DFT-LDA run on NiRu₃ (space group P4/mmm) finished: density of states within about 0.2 eV of the Fermi level = 1.304 states/eV per atom, mean Fermi velocity = 3.937 10⁵ m/s, shear modulus (Hill average) = 173.3 GPa, Young's modulus (Hill average) = 442.2 GPa, Poisson's ratio (Hill average) = 0.276, longitudinal speed of sound in a polycrystal = 6.805 km/s